At the optB88-vdW level, TaTiCN [P3m1] shows an atomic volume of 10.9 Å3/atom. According to PBEsol0, InScO$_3$ [R32] has a calculated electronic band gap of 4.98 eV. According to DFT-PBEsol, BaSrZr2O6 [P4/mmm] (+0.8% uniaxial strain along [100]) (remark: doubtful) has an orientationally averaged effective hole mass (harmonic average) of 1.229 mₑ. At the DFT-PBE level, Co2PdGe [Fm-3m] shows a magnetic moment of 0.68 μ_B/atom. According to MS2, a two-dimensional (2D) nanosheet of NiO (uniaxially strained in-plane by +2.4%, normal to a shortest lattice vector) has a magnetic moment of 0.65 μ_B/atom. At the DFT-PBE level, HfZrC2 [R-3m] (-2.4% uniaxial strain along [1-100]) shows a DOS within ~0.2 eV of E$_F$ of 0.147 states/eV per atom, a strain-induced change in total energy of 9.759 meV/atom and a uniaxial normal stress (compression negative) of -10.04 GPa. At the revPBE level, Hf$_3$SiO$_8$ [Immm] shows a ΔE$_f$ of -3.03 eV atom⁻¹. At the B3LYP level, GeSiO$_4$ [F-43m] shows a calculated minimum vertical band gap of 6.511 eV. At the DFT-PBEsol level, NiCo$_3$Ru [R3m] shows a ΔE$_f$ of 0.12 eV atom⁻¹. According to DFT-PBEsol, Al2NP [P3m1] (-1% biaxial strain in the (0001) plane) has a calculated electronic band gap of 0.00 eV. At the DFT-r2SCAN level, B6O [R-3m] shows a ΔE$_f$ of -0.76 eV atom⁻¹. According to DFT-r2SCAN, Al4P3As [Amm2] (on the lattice of Ga4P3As) has a m$_e$* of 0.30 mₑ.